Task: estimate the PET-OMat-S (machine-learned potential) result for triclinic Na2AgTlBr5Cl (P1).
Answer: ΔEf -1.06 eV atom⁻¹

Task: estimate the HSE06 result for CdSe (Fm-3m) (+1.2% biaxial strain in the (110) plane) (remark: doubtful).
Answer: calculated Eg 0.46 eV
As measured, unstrained CdSe (hexagonal, P63mc) has a band gap of 1.7 eV.

Task: estimate the rVV10 result for Hg4C4PN7 (P1).
Answer: volume per atom 17.2 Å3/atom

Task: estimate the PBEsol result for rhombohedral BaBiO3 (+0.8% uniaxial strain along [0001]).
Answer: strain energy 0.408 meV per atom and stress along the uniaxial loading direction (positive for tension) 0.963 GPa